{"formula": "the product complex of the gas-phase abstraction Ru(EtCp)2 + F → Ru(cyclo[C(CH2CH2)CHCHCHCH])(EtCp) + HF", "case": "doublet", "xc": "ωB97X-D3(BJ)", "C-H distance (bond that the reaction breaks) [Å]": 4.10, "C-H Mayer bond order (bond that the reaction breaks)": 0.00, "F-H distance (bond that the reaction forms) [Å]": 0.95, "F-H Mayer bond order (bond that the reaction forms)": 0.89}